Computed values

Q: What does rev-vdW-DF2 give for the reaction Rh(C2H4)2(Cp)* → Rh(C2H4)2* + (Cp)* on Rh(211) precovered with 1.7 (Cp) per nm² (1.78 nm² cell) (remark: this method missed its lab check on clean surfaces' barriers; the saddle has no imaginary mode on a rigid slab; the search may have missed a lower arrangement of the layer; the saddle is mainly another motion than the bond's breaking)?
A: The apparent activation barrier, referenced to the gas-phase reactant is -2.44 eV.